Relaxed structures from a DFT study of atomic O adsorbed on Mo(321) precovered with 2.7 CH2CHCH2 per nm²

They can include metastable forms and reference structures, such as a clean host or a free molecule. Learned potentials proposed many of the starting structures, and made any amorphous part.

A slab (C9H15Mo66O), relaxed in rev-vdW-DF2 with the first 30 atoms held:
91
Lattice="9.9571 0 0 -1.9914 11.1768 0 0 0 25" pbc="T T F"
Mo 0 0 6
Mo 7.966 1.863 6
Mo 5.974 3.726 6
Mo 3.983 5.588 6
Mo 1.991 7.451 6
Mo 0 9.314 6
Mo 2.987 0.532 6.841
Mo 0.996 2.395 6.841
Mo 8.961 4.258 6.841
Mo 6.97 6.121 6.841
Mo 4.978 7.983 6.841
Mo 2.987 9.846 6.841
Mo 5.974 1.065 7.683
Mo 3.983 2.927 7.683
Mo 1.991 4.79 7.683
Mo 0 6.653 7.683
Mo 7.966 8.516 7.683
Mo 5.974 10.379 7.683
Mo 8.961 1.597 8.525
Mo 6.97 3.46 8.525
Mo 4.978 5.322 8.525
Mo 2.987 7.185 8.525
Mo 0.996 9.048 8.525
Mo -0.996 10.911 8.525
Mo 3.983 0.266 9.366
Mo 1.991 2.129 9.366
Mo 0 3.992 9.366
Mo 7.966 5.854 9.366
Mo 5.974 7.717 9.366
Mo 3.983 9.58 9.366
Mo 6.976 0.814 10.222
Mo 5 2.662 10.218
Mo 3.008 4.532 10.215
Mo 1.018 6.394 10.218
Mo -0.976 8.256 10.212
Mo 6.991 10.116 10.214
Mo 0.036 1.319 11.021
Mo 6.003 5.034 11.048
Mo 2.026 8.774 11.04
Mo 7.994 3.164 11.077
Mo 4.018 6.9 11.069
Mo 0.044 10.623 11.072
Mo 4.98 0.007 11.917
Mo 2.994 1.881 11.886
Mo 0.984 3.733 11.894
Mo -0.994 5.592 11.879
Mo 6.969 7.454 11.882
Mo 4.987 9.307 11.881
Mo 8.036 0.475 12.732
Mo 1.989 6.121 12.746
Mo 7.994 9.813 12.747
Mo 3.992 4.245 12.757
Mo 0.042 7.96 12.763
Mo 5.982 2.401 12.859
Mo 0.988 1.058 13.485
Mo 8.995 2.904 13.466
Mo 7.014 4.824 13.5
Mo 4.999 6.648 13.474
Mo 3.028 8.532 13.511
Mo 1.037 10.366 13.485
Mo 1.967 3.569 14.287
Mo -0.107 5.311 14.34
Mo 7.963 7.25 14.283
Mo 5.901 9.027 14.339
Mo 4.08 11.037 14.292
Mo 3.765 1.611 14.366
O 5.749 1.745 14.86
C 2.178 0.258 15.465
H 1.052 0.482 15.515
C 8.174 3.955 15.463
H 7.061 4.231 15.517
C 4.226 7.693 15.479
H 3.119 7.982 15.553
H 8.247 2.869 15.704
H 4.296 6.608 15.725
H 0.307 10.344 15.677
C 2.699 2.539 16.248
C 8.759 6.24 16.223
C 4.876 9.967 16.227
C 2.983 1.119 16.331
H 1.588 2.76 16.272
C 9.012 4.812 16.302
H 7.647 6.475 16.261
C 5.096 8.535 16.309
H 3.778 10.238 16.283
H 3.252 3.202 16.925
H -0.644 6.887 16.914
H 5.47 10.604 16.892
H 3.651 0.696 17.087
H -0.307 4.377 17.076
H 5.725 8.086 17.082

A slab (C9H15Mo66O), relaxed in rev-vdW-DF2 with the first 30 atoms held:
91
Lattice="9.9571 0 0 -1.9914 11.1768 0 0 0 25" pbc="T T F"
Mo 0 0 6
Mo 7.966 1.863 6
Mo 5.974 3.726 6
Mo 3.983 5.588 6
Mo 1.991 7.451 6
Mo 0 9.314 6
Mo 2.987 0.532 6.841
Mo 0.996 2.395 6.841
Mo 8.961 4.258 6.841
Mo 6.97 6.121 6.841
Mo 4.978 7.983 6.841
Mo 2.987 9.846 6.841
Mo 5.974 1.065 7.683
Mo 3.983 2.927 7.683
Mo 1.991 4.79 7.683
Mo 0 6.653 7.683
Mo 7.966 8.516 7.683
Mo 5.974 10.379 7.683
Mo 8.961 1.597 8.525
Mo 6.97 3.46 8.525
Mo 4.978 5.322 8.525
Mo 2.987 7.185 8.525
Mo 0.996 9.048 8.525
Mo -0.996 10.911 8.525
Mo 3.983 0.266 9.366
Mo 1.991 2.129 9.366
Mo 0 3.992 9.366
Mo 7.966 5.854 9.366
Mo 5.974 7.717 9.366
Mo 3.983 9.58 9.366
Mo 6.989 0.812 10.218
Mo 4.985 2.681 10.238
Mo 3.011 4.52 10.218
Mo 1.013 6.385 10.219
Mo -0.979 8.254 10.212
Mo 6.986 10.124 10.213
Mo 7.993 3.187 11.047
Mo 4.015 6.885 11.027
Mo 0.038 10.635 11.032
Mo 0.035 1.316 11.073
Mo 6.005 5.04 11.083
Mo 2.02 8.759 11.05
Mo 2.984 1.871 11.914
Mo 1.013 3.733 11.9
Mo -0.993 5.586 11.868
Mo 6.986 7.461 11.899
Mo 4.974 9.318 11.87
Mo 2.992 11.173 11.881
Mo -0.004 7.96 12.741
Mo 7.964 9.839 12.725
Mo 7.971 0.49 12.762
Mo 6.033 2.319 12.75
Mo 2.003 6.1 12.751
Mo 3.996 4.244 12.906
Mo 3.007 8.507 13.45
Mo 1.037 1.044 13.47
Mo 8.966 2.956 13.493
Mo 6.972 4.805 13.499
Mo 4.978 6.732 13.51
Mo 1.014 10.355 13.497
Mo 4.041 1.639 14.294
Mo -0.046 5.409 14.292
Mo 7.99 7.208 14.316
Mo 3.904 10.874 14.329
Mo 1.816 3.455 14.397
Mo 5.995 9.066 14.351
C 5.02 4.979 15.056
C 4.029 3.838 15.161
C 0.172 2.086 15.436
H 6.06 4.624 15.375
H 9 2.309 15.476
C 2.218 9.477 15.454
H 1.11 9.767 15.532
H 0.286 0.994 15.65
H 4.62 2.989 15.65
C 4.665 6.278 15.645
O 7.18 8.338 15.69
H 2.282 8.393 15.695
H 3.252 4.123 15.915
H 3.637 6.35 16.021
C 4.808 0.565 16.242
C 0.659 4.366 16.244
H -0.459 4.576 16.241
H 3.694 0.791 16.268
C 0.954 2.943 16.325
H 5.411 6.727 16.308
C 3.079 10.316 16.29
H 5.356 1.186 16.959
H 1.162 5.021 16.968
H 1.557 2.513 17.131
H 3.712 9.866 17.059

A slab (C9H15Mo66O), relaxed in rev-vdW-DF2 with the first 30 atoms held:
91
Lattice="9.9571 0 0 -1.9914 11.1768 0 0 0 25" pbc="T T F"
Mo 0 0 6
Mo 7.966 1.863 6
Mo 5.974 3.726 6
Mo 3.983 5.588 6
Mo 1.991 7.451 6
Mo 0 9.314 6
Mo 2.987 0.532 6.841
Mo 0.996 2.395 6.841
Mo 8.961 4.258 6.841
Mo 6.97 6.121 6.841
Mo 4.978 7.983 6.841
Mo 2.987 9.846 6.841
Mo 5.974 1.065 7.683
Mo 3.983 2.927 7.683
Mo 1.991 4.79 7.683
Mo 0 6.653 7.683
Mo 7.966 8.516 7.683
Mo 5.974 10.379 7.683
Mo 8.961 1.597 8.525
Mo 6.97 3.46 8.525
Mo 4.978 5.322 8.525
Mo 2.987 7.185 8.525
Mo 0.996 9.048 8.525
Mo -0.996 10.911 8.525
Mo 3.983 0.266 9.366
Mo 1.991 2.129 9.366
Mo 0 3.992 9.366
Mo 7.966 5.854 9.366
Mo 5.974 7.717 9.366
Mo 3.983 9.58 9.366
Mo 6.995 0.798 10.194
Mo 4.992 2.676 10.225
Mo 3.008 4.528 10.225
Mo 1.008 6.387 10.22
Mo -0.977 8.253 10.215
Mo 6.987 10.113 10.211
Mo 7.993 3.201 11.045
Mo 0.028 10.631 11.035
Mo 0.035 1.307 11.07
Mo 6.01 5.039 11.094
Mo 4.01 6.904 11.059
Mo 2.017 8.755 11.069
Mo 2.976 1.867 11.904
Mo 1 3.737 11.887
Mo -0.996 5.603 11.891
Mo 6.979 7.449 11.89
Mo 4.971 9.328 11.868
Mo 2.982 11.17 11.876
Mo 7.98 0.514 12.73
Mo 6.051 2.311 12.692
Mo 8.008 9.816 12.75
Mo 3.987 4.275 12.83
Mo 2.026 6.094 12.778
Mo 0.019 7.976 12.754
Mo 1.028 1.024 13.482
Mo 8.994 2.935 13.485
Mo 4.993 6.769 13.525
Mo 2.998 8.529 13.481
Mo 1.005 10.391 13.526
Mo 6.918 4.778 13.569
Mo 3.989 1.764 14.245
O 5.378 3.458 14.269
Mo -0.053 5.407 14.291
Mo 7.883 7.143 14.343
Mo 5.976 9.143 14.275
Mo 3.883 10.883 14.32
Mo 1.804 3.463 14.358
C 0.187 2.088 15.461
H 9.021 2.335 15.499
C 2.214 9.602 15.495
C 6.18 5.941 15.573
H 5.083 6.275 15.588
H 1.102 9.892 15.554
H 0.295 1.003 15.697
H 2.286 8.53 15.777
H 6.206 4.89 15.907
C 4.843 0.73 16.162
H 3.738 1.007 16.217
C 0.72 4.383 16.238
C 6.829 8.247 16.195
C 0.998 2.958 16.311
H -0.39 4.61 16.286
C 7.058 6.822 16.346
H 5.721 8.509 16.283
C 3.069 10.479 16.302
H 5.446 1.389 16.798
H 7.427 8.92 16.821
H 1.277 5.033 16.924
H 1.656 2.53 17.073
H 7.689 6.412 17.139
H 3.705 10.062 17.087

A slab (C9H15Mo66O), relaxed in rev-vdW-DF2 with the first 30 atoms held:
91
Lattice="9.9571 0 0 -1.9914 11.1768 0 0 0 25" pbc="T T F"
Mo 0 0 6
Mo 7.966 1.863 6
Mo 5.974 3.726 6
Mo 3.983 5.588 6
Mo 1.991 7.451 6
Mo 0 9.314 6
Mo 2.987 0.532 6.841
Mo 0.996 2.395 6.841
Mo 8.961 4.258 6.841
Mo 6.97 6.121 6.841
Mo 4.978 7.983 6.841
Mo 2.987 9.846 6.841
Mo 5.974 1.065 7.683
Mo 3.983 2.927 7.683
Mo 1.991 4.79 7.683
Mo 0 6.653 7.683
Mo 7.966 8.516 7.683
Mo 5.974 10.379 7.683
Mo 8.961 1.597 8.525
Mo 6.97 3.46 8.525
Mo 4.978 5.322 8.525
Mo 2.987 7.185 8.525
Mo 0.996 9.048 8.525
Mo -0.996 10.911 8.525
Mo 3.983 0.266 9.366
Mo 1.991 2.129 9.366
Mo 0 3.992 9.366
Mo 7.966 5.854 9.366
Mo 5.974 7.717 9.366
Mo 3.983 9.58 9.366
Mo 6.974 0.816 10.223
Mo 5.002 2.667 10.225
Mo 3.009 4.535 10.217
Mo 1.021 6.389 10.22
Mo -0.98 8.255 10.207
Mo 6.991 10.121 10.206
Mo 0.037 1.322 11.021
Mo 2.028 8.775 11.017
Mo 7.988 3.172 11.081
Mo 5.995 5.034 11.073
Mo 4.023 6.904 11.083
Mo 0.044 10.63 11.062
Mo 4.979 0.012 11.903
Mo 3 1.89 11.884
Mo 0.988 3.728 11.892
Mo -0.989 5.588 11.878
Mo 6.982 7.441 11.869
Mo 5.003 9.315 11.897
Mo 8.03 0.493 12.727
Mo 1.998 6.114 12.738
Mo 0.057 7.96 12.748
Mo 8.016 9.805 12.722
Mo 3.988 4.244 12.777
Mo 5.983 2.363 12.892
Mo 0.982 1.059 13.48
Mo 8.99 2.902 13.468
Mo 7.002 4.838 13.512
Mo 4.983 6.691 13.545
Mo 3.052 8.56 13.53
Mo 1.021 10.369 13.455
Mo 6.067 9.063 14.231
Mo 1.975 3.556 14.292
Mo -0.099 5.284 14.33
Mo 7.99 7.24 14.285
Mo 4.068 10.927 14.345
Mo 3.762 1.589 14.365
O 5.753 1.662 14.867
C 2.163 0.233 15.458
H 1.041 0.472 15.506
C 8.176 3.953 15.47
H 7.066 4.239 15.53
C 3.548 7.55 15.463
H 8.242 2.868 15.715
H 4.497 6.995 15.722
H 0.274 10.317 15.661
H 2.681 6.949 15.76
C 3.522 8.95 15.913
C 4.759 9.712 16.1
C 2.703 2.505 16.249
C 8.801 6.237 16.216
C 2.977 1.082 16.326
H 1.594 2.737 16.28
C 9.03 4.804 16.301
H 7.692 6.494 16.269
H 5.669 9.045 16.282
H 2.634 9.259 16.473
H 3.263 3.162 16.925
H -0.588 6.875 16.902
H 4.776 10.476 16.89
H 3.643 0.652 17.08
H -0.293 4.364 17.075

A slab (C9H15Mo66O), relaxed in rev-vdW-DF2 with the first 30 atoms held:
91
Lattice="9.9571 0 0 -1.9914 11.1768 0 0 0 25" pbc="T T F"
Mo 0 0 6
Mo 7.966 1.863 6
Mo 5.974 3.726 6
Mo 3.983 5.588 6
Mo 1.991 7.451 6
Mo 0 9.314 6
Mo 2.987 0.532 6.841
Mo 0.996 2.395 6.841
Mo 8.961 4.258 6.841
Mo 6.97 6.121 6.841
Mo 4.978 7.983 6.841
Mo 2.987 9.846 6.841
Mo 5.974 1.065 7.683
Mo 3.983 2.927 7.683
Mo 1.991 4.79 7.683
Mo 0 6.653 7.683
Mo 7.966 8.516 7.683
Mo 5.974 10.379 7.683
Mo 8.961 1.597 8.525
Mo 6.97 3.46 8.525
Mo 4.978 5.322 8.525
Mo 2.987 7.185 8.525
Mo 0.996 9.048 8.525
Mo -0.996 10.911 8.525
Mo 3.983 0.266 9.366
Mo 1.991 2.129 9.366
Mo 0 3.992 9.366
Mo 7.966 5.854 9.366
Mo 5.974 7.717 9.366
Mo 3.983 9.58 9.366
Mo 6.989 0.82 10.21
Mo 5 2.668 10.227
Mo 2.994 4.543 10.236
Mo 1.019 6.383 10.22
Mo -0.985 8.241 10.22
Mo 6.988 10.121 10.213
Mo 0.034 1.324 11.03
Mo 2.016 8.74 11.025
Mo 8.005 3.182 11.07
Mo 6.01 5.051 11.052
Mo 4.014 6.896 11.077
Mo 0.038 10.619 11.052
Mo 4.98 9.322 11.842
Mo 2.996 1.851 11.879
Mo 0.999 3.744 11.913
Mo -0.975 5.593 11.9
Mo 6.963 7.46 11.902
Mo 3.005 11.166 11.905
Mo 4.041 4.187 12.749
Mo 7.944 9.84 12.701
Mo 7.967 0.517 12.752
Mo 5.99 2.38 12.763
Mo -0.007 7.953 12.773
Mo 2.006 6.12 12.917
Mo 1.008 1.044 13.477
Mo 9.017 2.916 13.467
Mo 6.983 4.826 13.506
Mo 4.992 6.661 13.472
Mo 3.029 8.583 13.512
Mo 0.975 10.351 13.45
Mo 3.88 1.553 14.314
Mo 2.073 3.507 14.29
Mo 5.988 9.145 14.32
Mo 3.983 10.908 14.256
Mo -0.173 5.339 14.419
Mo 7.93 7.266 14.402
C 3.068 6.854 15.066
C 2.06 5.723 15.173
C 2.162 0.14 15.44
C 8.197 3.894 15.438
H 4.096 6.471 15.374
H 1.064 0.454 15.525
H 7.077 4.129 15.511
H 8.309 2.789 15.594
H 2.637 4.863 15.661
C 2.749 8.164 15.674
O 7.129 8.526 15.704
H 0.207 10.231 15.684
H 1.286 6.013 15.926
H 1.721 8.261 16.046
C 2.814 2.394 16.238
C 3.05 0.962 16.266
H 1.71 2.644 16.27
C 9.016 4.702 16.337
C 8.686 6.117 16.342
H 7.583 6.286 16.389
H 3.496 8.539 16.383
H 3.681 0.497 17.028
H 3.381 2.997 16.957
H -0.303 4.234 17.093
H -0.754 6.765 17.059
